Compound  Case  Theory  Remark  Result
isolated Co adatom on Ta(110) whose top layer contains Ru at a fraction of 1/4  -  transition-state theory on RPBE with r²SCAN+rVV10's prefactor  not checked against measurements; the added element's arrangement is assumed  jump rate per path along the easiest diffusion direction at 25 °C 150 s⁻¹; jump rate per path along the easiest diffusion direction at 100 °C 18000 s⁻¹; jump rate per path along the easiest diffusion direction at 250 °C 4.3e+06 s⁻¹; jump rate per path along the easiest diffusion direction at 400 °C 9.1e+07 s⁻¹
MoO(CH3O)2Cl2 + CH3OH → MoO(CH3O)3Cl + HCl (gas-phase protonolysis)  -  transition-state theory with Eckart tunneling on ωB97M-V//ωB97X-D3(BJ)  this method missed its lab check on rates  log10 k at 100 °C (high-pressure limit, k in cm³ molecule⁻¹ s⁻¹) -14.5; log10 k at 200 °C (high-pressure limit, k in cm³ molecule⁻¹ s⁻¹) -14.5; log10 k at 300 °C (high-pressure limit, k in cm³ molecule⁻¹ s⁻¹) -14.4; log10 k at 400 °C (high-pressure limit, k in cm³ molecule⁻¹ s⁻¹) -14.4
fluorine at the Σ7 (0001) twist grain boundary in hexagonal close-packed ruthenium  areal solute density 1/1.33 nm⁻²  PBEsol  the same calculation in r2SCAN missed its lab check  E_seg at the most favorable segregation site, relative to a substitutional site in bulk Ru (negative if bound) -1.56 eV
amorphous SiO2 with 4.1 F/nm²  ligand transfer F* + B(CH3)3 → CH3* + BF(CH3)2, which hands CH3 to a top Si atom (originally bonded to 3 O and 1 F), periodic surface cell, 1.45 nm² in area  transition-state theory on ωB97M-V//r²SCAN+rVV10  r2SCAN+rVV10 missed its lab check on barriers; one patch of a glass that a learned potential made; the surface is metastable, as it has a lower form  lg(r/s⁻¹) per free surface site at 150 °C, starting from the gas at a pressure of 1 Torr -19.4; lg(r/s⁻¹) per free surface site at 250 °C, starting from the gas at a pressure of 1 Torr -15.7; lg(r/s⁻¹) per free surface site at 350 °C, starting from the gas at a pressure of 1 Torr -13.2; log10 of the rate constant (s⁻¹) from the adsorbed state at 150 °C -12.8; log10 of the rate constant (s⁻¹) from the adsorbed state at 250 °C -8.2; log10 of the rate constant (s⁻¹) from the adsorbed state at 350 °C -5.1